Simulation summary

harmonic transition-state theory on optB88-vdW//rev-vdW-DF2 run on the reaction CH3CH2I* → CH2CH2I* + H* on Rh(111) (remark: the same calculation in rev-vdW-DF2 missed its lab check on barriers; a reactant or product has no intact minimum; further bonds break past the saddle) finished: log10 of the rate constant of the forward reaction in s⁻¹ at 200 °C = 11.7, log10 of the rate constant of the forward reaction in s⁻¹ at 300 °C = 11.9, log10 of the rate constant of the forward reaction in s⁻¹ at 400 °C = 12.1, log10 of the reactive sticking coefficient at 300 °C = 0.0
harmonic transition-state theory on r2SCAN+rVV10//rev-vdW-DF2 run on SiHI3* → SiI3* + H* on the Si-terminated tetragonal WSi2(112) surface (remark: the same calculation in rev-vdW-DF2 missed its lab check on barriers; further bonds break past the saddle) finished: log10 of the reverse rate constant in s⁻¹ at 300 °C, per site at unit coverages = -2.5, log10 of the reactive sticking coefficient at 300 °C = -0.1
rev-vdW-DF2 run on surface reaction SiH3I* → SiH3* + I* on the Si-terminated IrSi(011) surface (axes b < a < c) (remark: the saddle has no imaginary mode on a rigid slab; it probably has a faster way to split; the saddle is mainly another motion than the bond's breaking) finished: length of the breaking Si-I bond in the transition state = 2.50 angstrom, net charge on the adsorbate at the saddle point (Bader partitioning) = 0.09 e, zero-point energy correction to the forward activation energy = 0.00 eV
PBEsol run on Ga/Ta co-doped orthorhombic Pbcn Hf0.5Zr0.5O2 with 3.12% Ga and 3.12% Ta on the cation sites, zero external stress, random alloy modelled by one Hf15Zr15GaTaO64 SQS (remark: not checked against measurements) finished: computed VBM–CBM gap (counting any defect levels) = 4.20 eV
HSE06 (partly with r2SCAN force constants) + T-matrix run on wurtzite AlN (P63mc), Cd on Al's site, charge -1 (remark: not checked against measurements; the defect's scattering is probably a little low; a weak resonance can come from the cell's size; from a small supercell, whose images affect the defect strongly) finished: phonon-scattering resonance frequency f_res = 3.4 THz
ωB97M-V/C-PCM//B3LYP-D4 run on H2PO4⁻-mediated Ge–O cleavage of Ge(OH)3-OSiH3, a cluster model of oxidized SiGe, in aqueous solution, 3 extra explicit H2O, [etchant] = 1 M, associative alternative to the lowest pathway found (remark: this method missed its lab check) finished: Δ‡G at 25 °C (greatest increase from the reactants or any preceding local minimum) = 39.0 kJ/mol
r2SCAN run on InGaZnO4 (IGZO) (No. 10), interstitial hydrogen atom (H(i)), Ga and Zn ordered in rows, charge +1, C1 but nearly Cs symmetry, local vibrational mode: the 2nd highest of 3, a bend or wag of H across its bond to O finished: mode kinetic energy fraction on the defect H = 0.90, fraction of the mode's kinetic energy on one O atom 0.97 Å from the defect H atom = 0.05
PBEsol run on HfN (hafnium nitride) (No. 225), randomly distributed B_N substitutional defects, 2.9 defects per 100 lattice sites, i.e. 6% of the N sublattice finished: electronic density of states at the Fermi energy, N(EF) = 0.31 states/(eV atom)
PBE0-D3(BJ)//ωB97X-D3(BJ) run on gas-phase oxidative addition Pt(CH3)2(cod) + NH3 → PtH(CH3)2(NH2)(cod), cod: 1,5-cyclooctadiene (remark: the same calculation in ωB97M-V missed its lab check on activation energies) finished: enthalpic barrier at 298 K from infinitely separated reactants along the singlet reaction path = 200.1 kJ/mol
PBEsol on rescaled r2SCAN geometries run on Al3Sc (Pm-3m), free-standing 1.42 nm thick (111) film, 6 atomic layers, 300 K, current along [1-21] (remark: not checked against measurements) finished: ballistic-limit G/W (chemical potential shift Δμ = -0.2 eV) = 8.70 G₀/nm, ballistic-limit G/W (chemical potential shift Δμ = -0.1 eV) = 7.30 G₀/nm, ballistic-limit G/W (chemical potential shift Δμ = +0.1 eV) = 7.12 G₀/nm, ballistic-limit G/W (chemical potential shift Δμ = +0.2 eV) = 6.69 G₀/nm
r2SCAN run on amorphous In2O3 (a-In2O3), O atom (bonded to 4 In; 3.68 Å from the defect) at an O vacancy holding one H (charge +1; as H on metal; the missing O was bonded to 3 In; nearest metals In at 2.2 Å, In at 2.2 Å, In at 2.3 Å, In at 3.8 Å and In at 3.8 Å) (remark: not checked against measurements; a learned potential made the glass; without the cell's charged background, about 0.2 eV higher per unit of positive charge; with the core hole its sign may differ) finished: O 1s XPS binding energy shift (initial-state approximation) referenced to the mean of all O sites in the defect-free film = -0.02 eV, initial-state O 1s core-level binding energy shift relative to the same atom in the defect-free structure = 0.12 eV
r2SCAN run on Ta2N (ditantalum nitride) (No. 162), interstitial fluorine atom (F(i)), lowest-energy site, F coordinated by 4 Ta and 3 N finished: F vibrational energy ħω (lowest of three modes, frozen host lattice) = 50 meV, second-lowest of the three local vibrational mode energies of F (host atoms fixed) = 55 meV, highest vibrational mode energy ħω of F (host atoms fixed) = 81 meV